DFT results

[r²SCAN] CaF2-type PtAl2, germanium dopant on a platinum site, substituted fraction x = 1/16: density of states within about 0.4 eV of the Fermi energy = 0.350 states/eV per atom